First-principles data

| crystal | space group | case | theory | remark | result |
|---|---|---|---|---|---|
| GeBi₂Te₄ | - | 2D sheet, both in-plane lattice constants changed by +1.5% | DFT (PBE) | - | strain-induced change in total energy 2.798 meV per atom; mean in-plane 2D stress (positive = tensile) 1.407 N/m |
| Mn₂CoNi | Pmmm, #47 | (010) in-plane biaxial strain of -1.2% | MEAM (force field) | - | strain-induced change in total energy 2.251 meV per atom; avg. in-plane stress (+ = tension) -2.653 GPa |
| Sc₂InAlN₄ | Cmmm, #65 | uniaxial strain ∥ [100]: +2% | MACE-MPA-0 (machine-learned potential) | - | strain-induced change in total energy 4.715 meV per atom; uniaxial stress σ (positive in tension) 6.633 GPa |
| Pb3CdTe4 | Imma | -2.4% biaxial strain in the (100) plane, other dimensions held | GFN1-xTB (tight binding) | - | strain-induced change in total energy 26.27 meV per atom; avg. in-plane stress (+ = tension) -6.383 GPa |
| Ru₂NiAl₃ | Cmmm, #65 | (001) in-plane biaxial strain of +1.5% | DFT (PBEsol) | - | strain-induced change in total energy 6.525 meV per atom; avg. in-plane stress (+ = tension) 5.407 GPa |
| cubic SrSnO3 | Pm-3m | +2% uniaxial strain along [001] | DFT (PBE) | - | strain-induced change in total energy 3.721 meV per atom; uniaxial stress σ (positive in tension) 4.403 GPa |
| Cu₂MnSn | Ama2, #40 | uniaxial strain ∥ [100]: +1% | PET-OMat-S (machine-learned potential) | not the ground state | strain-induced change in total energy 0.568 meV per atom; uniaxial stress σ (positive in tension) 1.217 GPa |
| Ge₇SeTe₆ | R3, #146 | (0001) in-plane biaxial strain of -3.6% | DFT (r2SCAN) | - | strain-induced change in total energy 19.11 meV per atom; avg. in-plane stress (+ = tension) -2.867 GPa |
| CaMoS₂Cl | I4̄m2, #119 | uniaxial strain ∥ [100]: -1.5% | DFT (LDA) | doubtful | strain-induced change in total energy 1.261 meV per atom |
| YScNb₂O₈ | P2, #3 | (001) in-plane biaxial strain of +0.75% | MACE-MPA-0 (machine-learned potential) | - | strain-induced change in total energy 0.995 meV per atom; avg. in-plane stress (+ = tension) 1.659 GPa |
| ordered Sn₀.₂₅Si₀.₂₅Ge₀.₅ | Pm, #6 | uniaxial strain ∥ [001]: +2% | DFT (PBEsol) | - | strain-induced change in total energy 3.466 meV per atom; uniaxial stress σ (positive in tension) 2.300 GPa |
| CaCeZr₂O₇ | Imma, #74 | (100) in-plane biaxial strain of +1.5% | DFT (PBE) | - | strain-induced change in total energy 4.928 meV per atom; avg. in-plane stress (+ = tension) 4.065 GPa |
| In2GaAlN4 | Pm | -1% uniaxial strain along [010] | GFN1-xTB (tight binding) | - | strain-induced change in total energy 0.480 meV per atom; uniaxial stress σ (positive in tension) -1.032 GPa |
| Ba₂SnTiO₆ | Fm3̄m, #225 | +2% biaxial strain in (001), no Poisson relaxation | rigid-ion Morse (force field) | - | strain-induced change in total energy 11.13 meV per atom; avg. in-plane stress (+ = tension) 6.291 GPa |
| Ti₂PdNiSi₄ | Pm, #6 | uniaxial strain ∥ [001]: +3.6% | PET-OMat-S (machine-learned potential) | - | strain-induced change in total energy 3.819 meV per atom; uniaxial stress σ (positive in tension) 1.904 GPa |
| TiZr₂Ta₅Si₄ | Cmm2, #35 | uniaxial strain ∥ [010]: -3% | DFT (PBEsol) | doubtful | strain-induced change in total energy 14.51 meV per atom |